First-principles data

[GGA-PBEsol] cubic CaH6NaPd (F-43m): logarithmic mean energy of the phonons that couple = 69.1 meV, London penetration depth without defects = 72 nm, coherence length without defects = 134 nm, spread of the superconducting gap over the Fermi surface = 12 %, product of λ and the phonons' mean square energy = 6141 meV²
[GGA-PBEsol] RaPd2P (P4/nmm): logarithmic mean energy of the phonons that couple = 10.4 meV, London penetration depth without defects = 77 nm, coherence length without defects = 455 nm, spread of the superconducting gap over the Fermi surface = 100 %, product of λ and the phonons' mean square energy = 134 meV²
[GGA-PBEsol] La6InGa (P4/mmm): logarithmic mean energy of the phonons that couple = 6.4 meV, London penetration depth without defects = 84 nm, coherence length without defects = 11 nm, spread of the superconducting gap over the Fermi surface = 20 %, product of λ and the phonons' mean square energy = 105 meV²
[GGA-PBEsol] SrLaAu4 (Imm2): logarithmic mean energy of the phonons that couple = 6.6 meV, London penetration depth without defects = 62 nm, coherence length without defects = 1226 nm, product of λ and the phonons' mean square energy = 34 meV²
[GGA-PBEsol] B2 AuLu (Pm-3m): logarithmic mean energy of the phonons that couple = 6.6 meV, London penetration depth without defects = 40 nm, coherence length without defects = 2863 nm, product of λ and the phonons' mean square energy = 29 meV²
[GGA-PBEsol] Sc3PbC (Pm-3m): logarithmic mean energy of the phonons that couple = 28.0 meV, product of λ and the phonons' mean square energy = 204 meV²
[GGA-PBEsol] tetragonal Ga7Sr (P4/mmm): logarithmic mean energy of the phonons that couple = 10.6 meV, London penetration depth without defects = 40 nm, coherence length without defects = 2400 nm, product of λ and the phonons' mean square energy = 90 meV²
[GGA-PBEsol] tetragonal AgBi2Y (P4/nmm): logarithmic mean energy of the phonons that couple = 8.7 meV, product of λ and the phonons' mean square energy = 39 meV²
[GGA-PBEsol] rhombohedral CaN5Ti4 (R-3m): logarithmic mean energy of the phonons that couple = 34.1 meV, London penetration depth without defects = 57 nm, coherence length without defects = 52 nm, spread of the superconducting gap over the Fermi surface = 41 %, product of λ and the phonons' mean square energy = 1124 meV²
[GGA-PBEsol] LaPd2Ga3 (P6/mmm): logarithmic mean energy of the phonons that couple = 11.8 meV, London penetration depth without defects = 44 nm, coherence length without defects = 548 nm, spread of the superconducting gap over the Fermi surface = 103 %, product of λ and the phonons' mean square energy = 92 meV²
[GGA-PBEsol] LuAuGe (P63mc): logarithmic mean energy of the phonons that couple = 9.4 meV, product of λ and the phonons' mean square energy = 24 meV²
[GGA-PBEsol] tetragonal CaPPt (I4_1md): logarithmic mean energy of the phonons that couple = 15.5 meV, London penetration depth without defects = 59 nm, coherence length without defects = 1203 nm, product of λ and the phonons' mean square energy = 188 meV²